First-principles data

| Formula | Case | Method | Remark | Thermochemical threshold at 0 K [eV] |
|---|---|---|---|---|
| gas-phase negative ion formation via e⁻ + CH3CHFCH3 → CH3CFCH3⁻ + H | parent molecule: 2-fluoropropane | PBE0-D3(BJ)//ωB97X-D3(BJ) | not checked against measurements | 3.97 |
| gas-phase dissociative electron attachment e⁻ + Mo(NtBu)(NMe2)2 → Mo(NtBu)(NMe2)⁻ + NMe2 | - | B2GP-PLYP-D3(BJ)//ωB97X-D3(BJ) | not checked against measurements; a ground state's spin is unsure; spin-contaminated | 2.69 |
| the gas-phase ion-pair formation e⁻ + BCl2(NMe2) → BCl(NMe2)⁺ + Cl⁻ + e⁻ | - | PBE0-D3(BJ)//ωB97X-D3(BJ) | not checked against measurements | 8.05 |
| the gas-phase ion-pair formation e⁻ + InMe2(iPr) → InMe2⁻ + iPr⁺ + e⁻ | - | ωB97M-V//ωB97X-D3(BJ) | not checked against measurements | 8.30 |